Calculated properties

[r²SCAN+U] Sr₃FeNb₂O₉ (strontium iron niobium oxide) (P1̄): electron mass (at 12° from [11−1]) = 0.67 m_e, electron mass (at 21° from [1−1−1]) = 1.2 m_e, electron mass (at 16° from [1−11]) = 2.4 m_e
[r²SCAN+rVV10] C₁₀H₆N₄O₄ (P2₁/c): electron mass (along b) = 1.6 m_e, electron mass (along a) = 3.0 m_e
[r²SCAN] AlHoTeO₆ (P3̄1c): electron mass (in the ab plane) = 0.53 m_e, electron mass (along c) = 0.72 m_e
[r²SCAN+rVV10] C₉H₁₁FN₆O₂ (P1̄): electron mass (at 15° from [111]) = 2.2 m_e, electron mass (at 23° from [11−1]) = 4.3 m_e, electron mass (at 25° from [1−10]) = 16 m_e